Calculated properties

formula; case; functional; remark; result
Σ33 (225)[1-10] symmetric tilt grain boundary in rock-salt TiN; -; LAK + Landauer transport; the same calculation in r2SCAN missed its lab check on pure metals' clean boundaries; "specific resistance 1.88 fΩ m²; mean electron reflectance 70.4 %; Landauer G/A 0.3736 ×10¹⁵ S/m²"
(32-51) TB in TaN (WC structure); -; r²SCAN + Landauer transport; "this method missed its lab check on pure metals' clean boundaries; sensitive to the cell, as the crystal has few channels"; "specific resistance 147 fΩ m²; mean electron reflectance 83.5 %; Landauer G/A 0.005692 ×10¹⁵ S/m²"
asymmetric 33.6° grain boundary (-2 -13 5)/(-3 -3 2) (Σ33) in fcc Ir; -; r²SCAN + Landauer transport; this method missed its lab check; "specific resistance 0.686 fΩ m²; average electron reflection coefficient, incident from the (-2 -13 5) grain 58.9 %; average electron reflection coefficient, incident from the (-3 -3 2) grain 56.5 %; Landauer G/A 0.8408 ×10¹⁵ S/m²"
fcc Cu(111)–fcc Cu(111) contact with a bcc Ta(110) interlayer 2 monolayers thick; listed from the bottom up, matched at 14:10:14 surface cells, strained by up to 2.1%, each crystal's close-packed rows turned from the last one's by 9° then 9°, the two leads twinned; PBEsol + Landauer transport; "the same calculation in r2SCAN missed its lab check on sharp joins of pure metals; an idealized interface"; "specific resistance 1.44 fΩ m²; mean electron reflectance 61.6 %; Landauer G/A 0.4282 ×10¹⁵ S/m²"
bcc Mo(110) / R-3m CaSi2(11-20) junction; listed from the bottom up, matched at 10:1 surface cells, strained by up to 1.4%, each crystal's close-packed rows turned from the last one's by 1°; PBEsol + Landauer transport; "the same calculation in r2SCAN missed its lab check on sharp joins of pure metals; an idealized interface; sensitive to the cell, as the crystal has few channels"; "specific resistance 6.47 fΩ m²; mean probability of electron backscattering into the lower Mo for incidence from that side 91.3 %; R̄ (incident from the upper CaSi2) 46.0 %; Landauer G/A 0.1061 ×10¹⁵ S/m²"
(021) TB in NiSi (MnP structure); -; r²SCAN + Landauer transport; this method missed its lab check on pure metals' clean boundaries; "specific resistance 2.51 fΩ m²; mean electron reflectance 58.8 %; Landauer G/A 0.2342 ×10¹⁵ S/m²"
asymmetric 60° grain boundary (3 1 -12)/(0 0 1) in D023 Al3Zr; -; PBEsol + Landauer transport; the same calculation in r2SCAN missed its lab check on pure metals' clean boundaries; "specific resistance 3.72 fΩ m²; average electron reflection coefficient, incident from the (3 1 -12) grain 61.3 %; average electron reflection coefficient, incident from the (0 0 1) grain 49.4 %; Landauer G/A 0.1489 ×10¹⁵ S/m²"
(21-33) twin interface in hcp Re; -; LAK + Landauer transport; the same calculation in r2SCAN missed its lab check; "specific resistance 1.15 fΩ m²; mean electron reflectance 56.8 %; Landauer G/A 0.4941 ×10¹⁵ S/m²"
(301) symmetric tilt boundary with tilt axis [010] in C11b WSi2; -; PBEsol + Landauer transport; "the same calculation in r2SCAN missed its lab check on pure metals' clean boundaries; sensitive to the cell, as the crystal has few channels"; "specific resistance 11.8 fΩ m²; mean electron reflectance 62.4 %; Landauer G/A 0.05302 ×10¹⁵ S/m²"
hcp Ru(0001) / 4 atomic planes of CsCl-type NiAl(110) / hcp Ru(0001) junction; listed from the bottom up, matched at 13:7:13 surface cells, strained by up to 1.5%, close-packed rows parallel; PBEsol + Landauer transport; "the same calculation in r2SCAN missed its lab check on sharp joins of pure metals; an idealized interface"; "specific resistance 2.20 fΩ m²; mean electron reflectance 78.7 %; Landauer G/A 0.3579 ×10¹⁵ S/m²"
the Σ87 (11 -7 2)[11-2] symmetric tilt grain boundary in bcc Mo; -; PBEsol + Landauer transport; the same calculation in r2SCAN missed its lab check; "specific resistance 0.815 fΩ m²; mean electron reflectance 50.2 %; Landauer G/A 0.6153 ×10¹⁵ S/m²"
fcc Cu(111) / 6 atomic planes of Ta-terminated anti-CdI2-type Ta2N(0001) / fcc Cu(111) junction; listed from the bottom up, matched at 13:9:13 surface cells, strained by up to 0.8%, each crystal's close-packed rows turned from the last one's by 14° then 14°, the two leads aligned; r²SCAN + Landauer transport; "this method missed its lab check on sharp joins of pure metals; an idealized interface"; "specific resistance 1.85 fΩ m²; mean electron reflectance 67.4 %; Landauer G/A 0.3633 ×10¹⁵ S/m²"